Simulation summary

- SnPt₅ [Cmmm]: r²SCAN DOS at the Fermi level (SOC included) 0.70 per eV per atom
- Y3Au2In9 [Immm]: r²SCAN DOS at the Fermi level (SOC included) 0.30 per eV per atom
- La2MgSn [P4/mmm]: r²SCAN DOS at the Fermi level (SOC included) 0.64 per eV per atom
- Hg2UCl5 [I4/mmm]: r2SCAN+rVV10 DOS at the Fermi level (SOC included) 0.21 per eV per atom
- Pb₄K₃Cl₁₂ [Im3̄]: r2SCAN+rVV10 DOS at the Fermi level (SOC included) 0.21 per eV per atom
- Pt₃FeNb [C2/c]: r²SCAN DOS at the Fermi level (SOC included) 0.57 per eV per atom, spin-orbit-corrected cohesive energy E_coh 5.81 eV per atom
- BiPtBa [P6̄m2]: r2SCAN+rVV10 DOS at the Fermi level (SOC included) 0.56 per eV per atom
- FeHf₃Si₃ [C2/m]: r²SCAN DOS at the Fermi level (SOC included) 0.40 per eV per atom, spin-orbit-corrected cohesive energy E_coh 6.01 eV per atom
- Pd₂TaTi₃ [P4/mmm]: r²SCAN DOS at the Fermi level (SOC included) 0.95 per eV per atom
- Au₆PtHf₂ [C2/m]: r²SCAN DOS at the Fermi level (SOC included) 0.36 per eV per atom
- Sn₆NiY₂ [Cmmm]: r²SCAN DOS at the Fermi level (SOC included) 0.33 per eV per atom
- Rh₅FeHf₆ [Cmmm]: r²SCAN DOS at the Fermi level (SOC included) 0.69 per eV per atom, spin-orbit-corrected cohesive energy E_coh 6.36 eV per atom
- GaPt₂Ca₂ [C2/c]: r²SCAN DOS at the Fermi level (SOC included) 0.27 per eV per atom
- Zn₆Au₅La₃ [Immm]: r²SCAN DOS at the Fermi level (SOC included) 0.46 per eV per atom
- Hf₃Se₄ [P6₃/m]: r²SCAN DOS at the Fermi level (SOC included) 0.21 per eV per atom
- Au₂CaSb₂ [P2₁/m]: r2SCAN+rVV10 DOS at the Fermi level (SOC included) 0.18 per eV per atom
- PuAsOSe2 [Pccm]: r²SCAN DOS at the Fermi level (SOC included) 0.52 per eV per atom
- AuY₆Te₃S₂ [C2/m]: r2SCAN+rVV10 DOS at the Fermi level (SOC included) 0.36 per eV per atom
- Au₂Y₃La₂ [C2/m]: r²SCAN DOS at the Fermi level (SOC included) 0.93 per eV per atom
- Ag4PuF10 [I4/m]: r²SCAN DOS at the Fermi level (SOC included) 0.66 per eV per atom
- CoPaLi₂H₈ [P2/m]: r²SCAN DOS at the Fermi level (SOC included) 0.24 per eV per atom
- Sn₆In₂Ba [Immm]: r²SCAN DOS at the Fermi level (SOC included) 0.43 per eV per atom
- Au4ZnGa [Cmc21]: r²SCAN DOS at the Fermi level (SOC included) 0.25 per eV per atom
- Ir₄FeCa₂Si₃ [P4̄m2]: r²SCAN DOS at the Fermi level (SOC included) 0.34 per eV per atom, spin-orbit-corrected cohesive energy E_coh 5.66 eV per atom
- CrMoTa₄ [P4/mmm]: r²SCAN DOS at the Fermi level (SOC included) 0.84 per eV per atom
- Ir₂MgLa₂ [C2/c]: r²SCAN DOS at the Fermi level (SOC included) 0.39 per eV per atom, spin-orbit-corrected cohesive energy E_coh 5.10 eV per atom
- Ba3Au4Ge4 [Immm]: r²SCAN DOS at the Fermi level (SOC included) 0.50 per eV per atom
- SnInCoLa₂ [P4/mmm]: r²SCAN DOS at the Fermi level (SOC included) 0.59 per eV per atom
- AuRu₂Ti₃ [P4/mmm]: r²SCAN DOS at the Fermi level (SOC included) 0.67 per eV per atom
- AuPd₅Mn₂ [Pbam]: r²SCAN DOS at the Fermi level (SOC included) 0.62 per eV per atom
- LaHfRh [P4/nmm]: r²SCAN DOS at the Fermi level (SOC included) 0.99 per eV per atom, spin-orbit-corrected cohesive energy E_coh 5.69 eV per atom
- AgBa₂Te [Cmcm]: r2SCAN+rVV10 DOS at the Fermi level (SOC included) 0.72 per eV per atom